{"compound": "CaZnSi3O8", "space_group": "P-1, No. 2", "method": "DD-r²SCANH with spin-orbit coupling", "calculated band gap [eV]": 8.37}
{"compound": "PbSbF9", "space_group": "C2/c, No. 15", "method": "optB86b-vdW", "net moment [μB per atom]": 0.00}
{"compound": "Pt2B", "space_group": "Pnnm, No. 58", "method": "r2SCAN", "net moment [μB per atom]": 0.00}
{"compound": "PdSeO4", "space_group": "C2/c, No. 15", "system": "arsenic substitutional on selenium", "method": "the study of a defect (r²SCAN, against HSE06's band edges)", "defect's formation energy in mid-gap, under the growth that favours it [eV]": 0.01}
{"compound": "compound NbRe (B2) with rhenium richness equal to 0", "method": "VASP (PBEsol)", "mean surface energy [J/m²]": 2.39, "spread of the work function [meV]": 261, "mean surface stress [N/m]": 1.02}
{"compound": "Sr2CoTaO6", "space_group": "Fm-3m, No. 225", "method": "evGW0 from PBE", "least direct gap by evGW0 [eV]": 2.66}
{"compound": "benitoite (BaTiSi3O9)", "system": "ion: Cu, by: interstitial, directions: 3", "method": "r²SCAN (on a learned potential's structures, which DFT didn't relax again where its forces were small, with any size correction from that potential's own relaxations)", "migration barrier for interstitial Cu in all three directions [eV]": 1.77}
{"compound": "Sr-doped GaN", "method": "HSE06 with charge correction, and PBE+U band edges corrected to HSE06", "level above the valence edge [eV]": 1.083}
{"compound": "PtTl2", "space_group": "Fm-3m", "system": "(111) surface", "method": "r²SCAN+rVV10", "surface energy [J/m²]": 0.69}
{"compound": "NaAuGe", "space_group": "Imm2, No. 44", "method": "PBE", "density [g/cm³]": 7.71, "energy above competing phases [meV/atom]": -50, "cohesive energy [eV/atom]": 2.93, "states at Fermi level [per eV per atom]": 0.28}
{"compound": "Mg(CN)2", "space_group": "P-43m, No. 215", "method": "r2SCAN", "volume [Å³ per atom]": 23.8}
{"compound": "surface of H–Si–S–Si(O)–H dimers", "method": "PBE", "strain and crowding energy [eV per dimer]": 0.97}